Computed values

## TiTaRe2 (space group Pmmm)
hybrid DFT (HSE06) results
theoretical energy gap: 0.0 eV

## V₄NbGe₄ (space group I4/m, No. 87)
DFT (r2SCAN) results
theoretical energy gap: 0.0 eV

## Ca₂Cd₂AsS₂Cl (space group Imm2, No. 44)
WC results
theoretical energy gap: 0.4 eV

## AuZn (space group Pm3̄m, No. 221), lattice fixed to that of AuCu
hybrid DFT (HSE06) results
theoretical energy gap: 0.0 eV
observed: unstrained AuZn (CsCl type, Pm-3m): band gap 0 eV (a metal, no gap)

## Cs2TiF4Cl2 (space group C2/m), -1.6% biaxial strain in the (001) plane
DFT (PBEsol) results
theoretical energy gap: 3.4 eV

## fluorite-type strontium dichloride (space group Fm3̄m, No. 225), -2.4% strain applied along the [110] axis
evGW0@r2SCAN results
theoretical energy gap: 8.2 eV
observed: unstrained SrCl2 (Fm-3m): band gap 7.5 eV

## ZrWSSe3 (space group P3m1)
SCAN results
theoretical energy gap: 0.0 eV

## D022 niobium trialuminide (space group I4/mmm, No. 139), (110) plane strained biaxially by -0.8%
optB88-vdW results
theoretical energy gap: 0.0 eV
observed: unstrained NbAl3 (phase not stated): band gap 0 eV (metallic, no gap)